{"compound": "Sb₂Te₃", "space_group": "C2/m, No. 12", "system": "temperature: 300", "method": "Boltzmann equation in r²SCAN+rVV10", "mean lattice thermal conductivity at 300 K by the Boltzmann equation in r2SCAN [W/(m K)]": 1.21, "lattice thermal conductivity in its worst direction at 300 K by the Boltzmann equation in r2SCAN [W/(m K)]": 0.63, "ratio of the best direction's lattice thermal conductivity to the worst's at 300 K by the Boltzmann equation in r2SCAN": 3.03, "mean width of the phonons, as a share of their frequency, at 300 K by the Boltzmann equation in r2SCAN [%]": 2.77, "share of the lattice thermal conductivity that is tunnelling between modes at 300 K by the Boltzmann equation in r2SCAN [%]": 9.63, "measured": "Sb2Te3 (tetradymite, R-3m): thermal conductivity 2.4 W/(m K) (298 K)"}
{"compound": "Ca₃IrN₃", "space_group": "Cmcm, No. 63", "method": "r2SCAN meta-GGA", "spin polarisation of the current, negative for the minority spin [%]": 0.00, "lowest plasma frequency of any direction [eV]": 0.69, "highest plasma frequency of any direction [eV]": 1.78, "resistivity times mean free path [10⁻¹⁶ Ω m²]": 41.9, "resistivity times mean free path, along the best axis [10⁻¹⁶ Ω m²]": 29.5, "resistivity times mean free path, along the worst axis [10⁻¹⁶ Ω m²]": 167.0}
{"compound": "BiCuOSe", "space_group": "P4/nmm", "method": "r²SCAN+rVV10", "volume [Å³ per atom]": 17.1}
{"compound": "RhGa₆", "space_group": "Ccce, No. 68", "system": "(100) surface plane", "method": "DFT (PBEsol)", "work function [eV]": 4.47}
{"compound": "Tb4Hf3O12", "space_group": "P-1", "system": "temperature: 300", "method": "HSE06 hybrid DFT", "lattice thermal conductivity in its best direction at 300 K by the Boltzmann equation in HSE06 [W/(m K)]": 3.27, "mean lattice thermal conductivity with one isotope of each element at 300 K by the Boltzmann equation in HSE06 [W/(m K)]": 2.79, "share of the heat-carrying phonons' scattering that is by four-phonon collisions at 300 K by the Boltzmann equation in HSE06 [%]": 14.0, "free path beyond which half of the heat is carried at 300 K by the Boltzmann equation in HSE06 [nm]": 34.5, "lattice thermal conductivity along a at 300 K by the Boltzmann equation in HSE06 [W/(m K)]": 2.82, "lattice thermal conductivity along b at 300 K by the Boltzmann equation in HSE06 [W/(m K)]": 2.89}
{"compound": "Cu₃O₂", "space_group": "Cmmm, No. 65", "method": "HSE06 hybrid DFT", "computed least direct gap [eV]": 2.04, "density [g/cm³]": 4.62, "energy above competing phases [meV/atom]": 12}
{"compound": "HfSnO₄", "space_group": "P2₁2₁2, No. 18", "system": "(012) surface plane", "method": "r2SCAN meta-GGA", "surface energy [J/m²]": 1.60}
{"compound": "LiNiGa", "space_group": "P-3m1, No. 164", "system": "spin-orbit: if heavy", "method": "phonons alone in r²SCAN, at 300 K", "phonon-limited resistivity at 300 K in r2SCAN, with any correction for spin-orbit coupling [μΩ cm]": 9.28, "mean free path of electrons at 300 K in r2SCAN, with any correction for spin-orbit coupling [nm]": 10.3}